KNaLi2S2 (P4mm), Ba substituting for K, 1 in 4 / r2SCAN meta-GGA / substitution energy: 0.59 eV
kotulskite (PdTe) (P63/mmc), (10-10) surface, 3.6 Å film / r2SCAN+rVV10 / density of states within about 0.2 eV of the Fermi level: 0.591 states/eV per atom
Ti₃InN (Cmmm) / BEEF-vdW / density of states within about 0.4 eV of the Fermi level: 0.696 states/eV per atom
Ag2Al (C2/c), (100) surface, 14.2 Å film / EAM (force field) / surface energy: 1.09 J/m2
Co₂AuSi₄ (R3̄m), Ge_{Si} center (10-fold site), 1 in 16 / DFT (PBEsol) / density of states within about 0.4 eV of the Fermi level: 0.399 states/eV per atom
YSc₄ (C2/m), neutral Sc_{Y} center, 30-atom cell / HSE06 hybrid DFT / density of states within about 0.4 eV of the Fermi level: 1.443 states/eV per atom
Nb₂Co₃Ge (P6₃/mmc) / HSE06 hybrid DFT / density of states within about 0.4 eV of the Fermi level: 0.663 states/eV per atom
Ni₆Zn₂Ge(101̄0) surface (P6̄2m), 11.7 Å film / vdW-DF2 / density of states within about 0.2 eV of the Fermi level: 0.803 states/eV per atom
In4Sb4Se3S (Cm) / r2SCAN+D3(BJ) / volume: 32.7 Å³/atom
HgZn₂Te₃(112̄0) surface (P3m1), 8.8 Å film / DFT (PBEsol) / surface energy: 0.24 J/m2
Sc₄SbTe₃ (I4/mmm) / HSE06 hybrid DFT (remark: doubtful: it includes the strain energy of another functional's geometry) / energy of formation: -1.24 eV/atom
AgCuCdSnSe₄ (I4̄), Cl_{Se} center, 1 in 20 / r2SCAN meta-GGA (remark: doubtful) / substitution energy: -0.18 eV
TiNbGaC (P6₃mc), neutral Ti_{Nb} center, 32-atom cell / r2SCAN meta-GGA / mean outward shift of the defect site's first shell of neighbours: -0.024 Å / largest shift of a host atom: 0.051 Å
Ba₈Au₂P(001) surface (C2/m), 14.8 Å film / r2SCAN meta-GGA / mean distance to the nearest neighbour: 3.152 Å / distance between the film's outermost nuclei: 11.82 Å / shortest distance between two atoms: 3.113 Å
NbPdSi (Pnma), Li_{Si} center, 25% Li / rev-vdW-DF2 / density of states within about 0.4 eV of the Fermi level: 0.564 states/eV per atom
Ca₄Ir₄Ru₃Au (P2/m) / PET-OMat-S (machine-learned potential) / volume: 18.4 Å³/atom